Calculations on MoZn₃ in Pm-3m with PBEsol yield an average volume per atom of 13.8 Å³ per atom.

With r²SCAN+rVV10, we obtain for 2H-WTe₂ in P6₃/mmc an average volume per atom of 26.5 Å³ per atom.